{"formula": "reaction MoO2(acac)2* → MoO2(CH3C(O)CC(CH3)O)(acac)* + H* on Mo(110) precovered with 9.1 CO per nm²", "case": "1.75 nm² cell, acac: acetylacetonate", "xc": "harmonic transition-state theory on RPBE//rev-vdW-DF2", "remark": "may be too fast, as any rise to the separated fragments isn't counted", "log10 of the unblocked reaction probability per gas-surface encounter at 300 °C (no blocking by the layer)": -25.8}
{"formula": "HI* → H* + I* on PF3-precovered Rh(111) (3.0 PF3/nm²)", "case": "A = 1.01 nm²", "xc": "harmonic transition-state theory on rev-vdW-DF2", "remark": "this method missed its lab check on clean surfaces' barriers; any barrier to entering the layer is left out; the saddle is mainly another motion than the bond's breaking", "log10 of the unblocked reaction probability per gas-surface encounter at 300 °C (no blocking by the layer)": 0.0}
{"formula": "elementary step *CH3OH → *CH2OH + *H on Ir(111) in the presence of 1.9 adsorbed MeCp per nm²", "case": "A = 1.61 nm²", "xc": "harmonic transition-state theory on RPBE//rev-vdW-DF2", "remark": "any barrier to entering the layer is left out", "log10 of the unblocked reaction probability per gas-surface encounter at 300 °C (no blocking by the layer)": -12.7}
{"formula": "decomposition of surface-bound Ni(CH2CHCH2)2 to surface-bound Ni(CH2CHCH2)(CH2CHCH) and H on Si-terminated NiSi2(111) bearing an H precoverage of 7.8 per nm²", "case": "A = 1.15 nm²", "xc": "harmonic transition-state theory on r²SCAN+rVV10//rev-vdW-DF2", "remark": "the same calculation in rev-vdW-DF2 missed its lab check on clean surfaces' barriers; the barrier may be too high, as the path starts above the reactants' lowest state; the layer rearranges into a higher form than its reference, and a lower one may exist; may be too fast, as any rise to the separated fragments isn't counted", "log10 of the unblocked reaction probability per gas-surface encounter at 300 °C (no blocking by the layer)": -6.4}
{"formula": "the reaction Al(C2H5)3* → Al(C2H5)2* + C2H5* on Al/Sc-terminated Al3Sc(111) precovered with 2.5 (MeCp) per nm²", "case": "2.03 nm² cell", "xc": "harmonic transition-state theory on rev-vdW-DF2", "remark": "this method missed its lab check on clean surfaces' barriers; the layer rearranges into a higher form than its reference, and a lower one may exist; may include a further rebuilding of the surface; any barrier to entering the layer is left out; may be too fast, as any rise to the separated fragments isn't counted", "log10 of the unblocked reaction probability per gas-surface encounter at 300 °C (no blocking by the layer)": -10.2}
{"formula": "the reaction AlCl3* → AlCl2* + Cl* on Al/Ni-terminated NiAl(110) precovered with 3.0 Me-amd per nm²", "case": "1.64 nm² cell, Me-amd: N,N'-dimethylacetamidinate", "xc": "harmonic transition-state theory on optB88-vdW//rev-vdW-DF2", "remark": "the same calculation in rev-vdW-DF2 missed its lab check on clean surfaces' barriers; any barrier to entering the layer is left out; may be too fast, as any rise to the separated fragments isn't counted", "log10 of the unblocked reaction probability per gas-surface encounter at 300 °C (no blocking by the layer)": 0.0}
{"formula": "reaction Ru(Me-amd)2(CO)2* → Ru(CH3NC(CH3)NCH2)(Me-amd)(CO)2* + H* on Ru(0001) precovered with 12.6 Si per nm²", "case": "1.59 nm² cell, Me-amd: N,N'-dimethylacetamidinate", "xc": "harmonic transition-state theory on r²SCAN+rVV10//rev-vdW-DF2", "remark": "the same calculation in rev-vdW-DF2 missed its lab check on clean surfaces' barriers; the layer has a lower arrangement that the search missed; the surface itself rearranges; the search may have missed a lower arrangement of the layer", "log10 of the probability of reaction per surface impingement from the gas at 300 °C": -2.2}
{"formula": "bond scission in Al(CH3)2Cl* forming Al(CH3)2* + Cl* on Al-terminated θ-CuAl2(001) after preadsorption of 6.8 I atoms nm⁻²", "case": "A = 1.46 nm²", "xc": "harmonic transition-state theory on rev-vdW-DF2", "remark": "this method missed its lab check on clean surfaces' barriers; the saddle has no imaginary mode on a rigid slab; the surface itself rearranges; any barrier to entering the layer is left out; may be too fast, as any rise to the separated fragments isn't counted", "log10 of the unblocked reaction probability per gas-surface encounter at 300 °C (no blocking by the layer)": -7.2}
{"formula": "decomposition of surface-bound TaCl5 to surface-bound TaCl4 and Cl on Si-terminated TaSi2(10-12) bearing an Cl precoverage of 7.9 per nm²", "case": "A = 1.53 nm²", "xc": "harmonic transition-state theory on rev-vdW-DF2", "remark": "this method missed its lab check on clean surfaces' barriers; the layer has a lower arrangement that the search missed; the saddle has no imaginary mode on a rigid slab; the surface itself rearranges; counts from the reactant's rearranged layer; the top may be too high, as its layer is in a higher form than the reactant's; may include a further rebuilding of the surface; may be too fast, as any rise to the separated fragments isn't counted", "log10 of the unblocked reaction probability per gas-surface encounter at 300 °C (no blocking by the layer)": -17.5}
{"formula": "reaction Co(iPr-amd)2* → Co(CH3CH(CH3)NC(CH3)NC(CH3)CH3)(iPr-amd)* + H* on Co/Si-terminated CoSi(100) precovered with 0.6 iPr-amd per nm²", "case": "1.56 nm² cell, iPr-amd: N,N'-diisopropylacetamidinate", "xc": "harmonic transition-state theory on rev-vdW-DF2", "remark": "this method missed its lab check on clean surfaces' barriers; DFT didn't follow the whole path; may be too fast, as any rise to the separated fragments isn't counted", "log10 of the unblocked reaction probability per gas-surface encounter at 300 °C (no blocking by the layer)": 0.0}
{"formula": "Rh(CH2CHCH2)(CO)2* → Rh(CH2CHCH2)(CO)* + CO* on Al/Rh-terminated RhAl(110) with 15.8 Rh/nm² preadsorbed", "case": "A = 1.01 nm²", "xc": "harmonic transition-state theory on RPBE//rev-vdW-DF2", "remark": "may be too fast, as any rise to the separated fragments isn't counted", "log10 of the probability of reaction per surface impingement from the gas at 300 °C": 0.0}
{"formula": "the reaction MoO2Cl2* → MoOCl2* + O* on Si-terminated tetragonal MoSi2(112) precovered with 4.8 Cl per nm²", "case": "1.24 nm² cell", "xc": "harmonic transition-state theory on RPBE//rev-vdW-DF2", "remark": "the saddle has no imaginary mode on a rigid slab; the surface itself rearranges; the layer rearranges into a higher form than its reference, and a lower one may exist; may be too fast, as any rise to the separated fragments isn't counted", "log10 of the unblocked reaction probability per gas-surface encounter at 300 °C (no blocking by the layer)": -12.6}
{"formula": "reaction Ru(Me-amd)2(CO)2* → Ru(CH3NC(CH3)NCH2)(Me-amd)(CO)2* + H* on Al-terminated RuAl(100) precovered with 22.3 Ru per nm²", "case": "1.61 nm² cell, Me-amd: N,N'-dimethylacetamidinate", "xc": "harmonic transition-state theory on rev-vdW-DF2", "remark": "this method missed its lab check on clean surfaces' barriers; the search may have missed a lower arrangement of the layer; may be too fast, as any rise to the separated fragments isn't counted", "log10 of the probability of reaction per surface impingement from the gas at 300 °C": 0.0}
{"formula": "reaction Si3H8* → SiH3SiH2SiH2* + H* on Si-terminated PtSi(011) (axes b < a < c) precovered with 3.8 CH3 per nm²", "case": "A = 1.58 nm²", "xc": "harmonic transition-state theory on rev-vdW-DF2", "remark": "this method missed its lab check on clean surfaces' barriers; any barrier to entering the layer is left out", "log10 of the unblocked reaction probability per gas-surface encounter at 300 °C (no blocking by the layer)": -3.7}
{"formula": "reaction Ti(N(CH3)2)4* → Ti(CH3NCH2)(N(CH3)2)3* + H* on Si-terminated C54-TiSi2(111) precovered with 8.8 Si per nm²", "case": "A = 1.82 nm²", "xc": "harmonic transition-state theory on RPBE//rev-vdW-DF2", "remark": "the search may have missed a lower arrangement of the layer; may be too fast, as any rise to the separated fragments isn't counted", "log10 of the probability of reaction per surface impingement from the gas at 300 °C": -19.7}